According to MACE-MPA-0 (machine-learned potential), Ru2Ni (space group P-3m1) has an E_form of 0.1 eV/atom.

According to PBEsol, tetragonal AgIn2 (space group #140) (remark: doubtful: it includes the strain energy of another functional's geometry) has an E_form of 0.1 eV/atom.

At the PET-OMat-S (machine-learned potential) level, CrWN2 (space group R-3m) (remark: not the ground state) shows an E_form of -0.2 eV/atom.

At the PET-MAD-S 1.6 (machine-learned potential) level, tetragonal Sn2Hg3Se4Te (space group #107) shows an E_form of -0.2 eV/atom.

According to LDA, Sn2PbSi (space group R3m) has an E_form of 0.2 eV/atom.

At the PBEsol level, PbSi5C6 (space group P3m1) shows an E_form of 0.2 eV/atom.

At the PBEsol level, trigonal InGa2Sb3 (space group #156) shows an E_form of -0.1 eV/atom.

At the LDA level, orthorhombic Si3C2 (space group #44) (remark: doubtful: it includes the strain energy of another functional's geometry) shows an E_form of 0.4 eV/atom.